When interstitial O in Ba2GdNbO6 (I4/m) is calculated with r2SCAN, the interstitial oxygen binding energy is -0.64 eV, the effective volume of one added oxygen atom is 7.4 Å^3 and the net cell magnetic moment change ΔM for one added O atom is 0.00 μ_B.
We ran r2SCAN on interstitial O in Cs4CdO3 (C2/c) and found that its interstitial oxygen binding energy is 0.64 eV, its effective volume of one added oxygen atom is 8.7 Å^3 and its net cell magnetic moment change ΔM for one added O atom is 0.00 μ_B.
We ran r2SCAN on the Oᵢ defect in K₂₆Si₆O₂₅ (P3) and found that its interstitial oxygen binding energy is 0.98 eV, its effective volume of one added oxygen atom is 5.9 Å^3 and its net cell magnetic moment change ΔM for one added O atom is 0.00 μ_B.
We ran BEEF-vdW on the Oᵢ defect in Hf₅Ge₃Si (P6₃/mcm) and found that its interstitial oxygen binding energy is 1.89 eV, its effective volume of one added oxygen atom is 12.9 Å^3 and its net cell magnetic moment change ΔM for one added O atom is 0.00 μ_B.
When interstitial O in Ba2NdCu3O6 (P4/mmm) is calculated with r2SCAN (remark: 4f moments left out), the interstitial oxygen binding energy is 1.16 eV, the effective volume of one added oxygen atom is 0.3 Å^3, the net cell magnetic moment change ΔM for one added O atom is 0.00 μ_B and the magnitude of the relaxation volume of a single O interstitial is 0.3 Å^3.